Calculated properties

According to r2SCAN meta-GGA, a Zn atom (bonded to 5 O; 2.65 Å from the defect) at interstitial H (charge +1; as a hydroxyl; nearest metals Ga at 2.6 Å, Zn at 2.7 Å, In at 2.7 Å, In at 3.0 Å and In at 3.0 Å) in a-InGaZnO4 (cooling rate 270 K/ps) (remark: such values missed their lab check; a learned potential made the glass; includes a lasting rearrangement of the glass) has a quadrupole coupling C_Q of ⁶⁷Zn of 16.6 MHz and a field-gradient asymmetry η of 0.85.